formula & symmetry & system & functional & remark & result & experiment \\
\hline
K4Ta3NbO12 & Im-3m & vanadium replacing tantalum, 1/6 substitution & HISS & - & theoretical largest energy gap near the Fermi level 4.256 eV; theoretical gap between the highest occupied and lowest unoccupied levels 4.256 eV & - \\
MnPd2O6 & P-31m & sheet, 1 layer & HSE12 & - & magnetic moment 0.33 Bohr magnetons per atom & - \\
Ca6PdSb2 & P-62m & P substituting for Sb, 1 in 6 & MACE-MPA-0 (machine-learned potential) & - & substitutional energy 0.14 eV & - \\
Ca2Cu4GeAs3 & P-4m2 & - & HSE & - & theoretical E_gap 0.00 eV & - \\
SrAg9Zn3 & P-1 & neutral interstitial strontium, 26-atom simulation cell & r²SCAN & - & electronic density of states near the Fermi level (within about 0.4 eV) 0.313 states/eV per atom & - \\
Sc4CSe2S & I-4m2 & - & BLYP & doubtful: it includes the strain energy of another functional's geometry & formation energy per atom -1.43 eV atom⁻¹ & - \\
InSnSb & P3m1 & (11-20) face, 8.6 Å thick film & r²SCAN & - & specific surface energy 0.39 J m⁻² & - \\
Ba4Au3 & P-1 & - & HISS & - & electronic density of states near the Fermi level (within about 0.2 eV) 0.589 states/eV per atom & - \\
stannite Cu2ZnSiTe4 & - & - & r²SCAN & - & a 5.975 Å; lattice parameter c 11.91 Å & a = 5.972, c = 11.797 Å (stannite, 300 K) \\
Cu3P & P63cm & S substituting for P, 1 in 6 & GGA-PBEsol & - & a 6.880 Å; lattice parameter c 7.170 Å; doped-site bond distance d_avg, averaged over the 8 nearest neighbours 2.420 Å; volumetric strain based on volume per atom 1.076 % & - \\
calcium tungstate & I4_1/a & manganese replacing calcium, dopant: Mn, 12.5% & r²SCAN & - & theoretical largest energy gap near the Fermi level 3.785 eV; theoretical gap between the highest occupied and lowest unoccupied levels 3.785 eV & - \\
Zn4Hg4TeSSe6 & Pm & - & HSE & - & harmonic mean of the directional hole effective masses 0.173 m₀; ΔE_mix vs. R3m Zn2Hg2SSe3 and R3m Zn2Hg2TeSe3 1.050 meV/atom & - \\
Ca3SeC3 & P-6m2 & - & MGGAC & - & median optical transition energy E_med 6.264 eV & - \\
Ca2Ru3CoGe4 & P-4m2 & - & GGA-PBEsol & - & electronic density of states near the Fermi level (within about 0.4 eV) 0.590 states/eV per atom & - \\
Cu3Au-type Pt3Sn & - & (111) face, 11.6 Å thick film & HSE & - & theoretical E_gap 0.00 eV & - \\
SrSnS2 & P2_1/m & (010) face, 6.2 Å thick film & r²SCAN & doubtful: it includes the strain energy of another functional's geometry & specific surface energy 0.67 J m⁻² & - \\
AgInBi & F-43m & (110) face, 9.6 Å thick film & DFT-LDA & doubtful & electronic density of states near the Fermi level (within about 0.2 eV) 0.602 states/eV per atom & - \\
L12 Fe3Ni & - & (111) face, 6.0 Å thick film & r²SCAN & - & workfunction 5.06 eV & - \\
Ti3TaGa2C2 & P3m1 & - & r²SCAN & - & formation energy per atom -0.84 eV atom⁻¹ & - \\
zincblende cadmium sulfide & F-43m & chromium replacing cadmium, 1/16 substitution & GGA-PBEsol & - & substitutional energy 1.39 eV & - \\
YTeBr & Pmmn & - & DFT-LDA & - & Hill shear modulus 10.36 GPa; Young's modulus (Voigt–Reuss–Hill average) 27.83 GPa; VRH Poisson's ratio 0.343 & - \\
wurtzite InN & P63mc & Rh substituting for In, 1 in 18 & GGA-PBEsol & - & substitutional energy 3.18 eV & - \\
InGa5P6 & R3 & neutral vacancy on the phosphorus sublattice (site 1 of 4), 24-atom cell, chemical potentials of the pure elements & r²SCAN & - & E_form 3.24 eV & - \\
CoPtGeSi & Pmc2_1 & iron replacing cobalt, 1/8 substitution & r²SCAN & - & a 3.430 Å; b-axis length 6.023 Å; lattice parameter c 5.357 Å; doped-site bond distance d_avg, averaged over the 10 nearest neighbours 2.553 Å; volumetric strain based on volume per atom -0.005 % & - \\